Calculated properties

YScZr$_{2}$N$_{4}$ (yttrium scandium zirconium nitride) [Imma] / r2SCAN meta-GGA / bulk modulus: 225 GPa
NbRh intermetallic [Pmma] / r2SCAN meta-GGA / bulk modulus: 235 GPa
AgIrO$_{6}$Te [P$\bar{3}$1c] / r2SCAN meta-GGA / bulk modulus: 87 GPa
Nb$_{6}$RuPd intermetallic [Pm$\bar{3}$] / r2SCAN meta-GGA / bulk modulus: 208 GPa
AgPd$_{2}$Te$_{4}$ (silver palladium telluride) [P2/m] / r²SCAN+rVV10 / bulk modulus: 65 GPa
Ba2Mn2TiSi2O9(PO4) [P-1] / r²SCAN+U / bulk modulus: 83 GPa
C10H6O4N4 [Fmmm] / r²SCAN+rVV10 / bulk modulus: 33 GPa
LaAuGa2Al4 [P4/mmm] / r2SCAN meta-GGA / bulk modulus: 91 GPa
La$_{2}$Zn$_{4}$GaSi$_{3}$ (lanthanum zinc gallium silicide) [P$\bar{4}$m2] / r2SCAN meta-GGA / bulk modulus: 86 GPa
Ti$_{5}$Co$_{4}$Ga intermetallic [P4/mmm] / r2SCAN meta-GGA / bulk modulus: 153 GPa
NiAl$_{2}$Cr$_{3}$S$_{8}$ (nickel aluminum chromium sulfide) [R3m] / r2SCAN meta-GGA / bulk modulus: 95 GPa
Ni$_{3}$Pt intermetallic [Cmcm] / r2SCAN meta-GGA / bulk modulus: 213 GPa
Pd2ZnAl [P4/mmm] / r2SCAN meta-GGA / bulk modulus: 163 GPa
Ti2FeRh [P4/mmm] / r2SCAN meta-GGA / bulk modulus: 174 GPa
AsBiTe$_{2}$Y$_{4}$ [P2/m] / r²SCAN+rVV10 / bulk modulus: 68 GPa
ScZr$_{2}$Al intermetallic [P4/mmm] / r2SCAN meta-GGA / bulk modulus: 89 GPa
PdPtF$_{6}$ (palladium platinum fluoride) [R$\bar{3}$] / r2SCAN meta-GGA / bulk modulus: 43 GPa
Ba$_{2}$CaMnO$_{6}$ (barium calcium manganese oxide) [C2/c] / r²SCAN+U / bulk modulus: 113 GPa
K$_{2}$CuVSe$_{4}$ (potassium copper vanadium selenide) [Fddd] / r²SCAN+rVV10 / bulk modulus: 24 GPa
TaIrSe$_{4}$ (tantalum iridium selenide) [Pmn2$_{1}$] / r²SCAN+rVV10 / bulk modulus: 45 GPa
V5Ge3 [I4/mcm] / r2SCAN meta-GGA / bulk modulus: 143 GPa
Rh$_{2}$Ga$_{5}$ intermetallic [C2/c] / r2SCAN meta-GGA / bulk modulus: 113 GPa
Sc$_{3}$Mg$_{12}$Zr intermetallic [P4/mmm] / r2SCAN meta-GGA / bulk modulus: 48 GPa
P2Te [C2/m] / r²SCAN+rVV10 / bulk modulus: 31 GPa
Fe$_{14}$ZnAl intermetallic [P4/mmm] / r2SCAN meta-GGA / bulk modulus: 163 GPa
La$_{3}$ZnIn$_{2}$ intermetallic [P4/mmm] / r2SCAN meta-GGA / bulk modulus: 49 GPa
Ca2SnS3 [P-3m1] / r2SCAN meta-GGA / bulk modulus: 60 GPa
CaGe2S4 [Pnma] / r2SCAN meta-GGA / bulk modulus: 46 GPa
SbSc$_{3}$Te$_{3}$ [I4$_{1}$32] / r²SCAN+rVV10 / bulk modulus: 49 GPa
CoO$_{10}$P$_{2}$V$_{2}$ [P2$_{1}$/c] / r²SCAN+U / bulk modulus: 95 GPa
Sr$_{5}$In$_{9}$ intermetallic [R$\bar{3}$m] / r2SCAN meta-GGA / bulk modulus: 38 GPa
Ag$_{2}$BaS$_{2}$Se$_{2}$Si [C2] / r²SCAN+rVV10 / bulk modulus: 46 GPa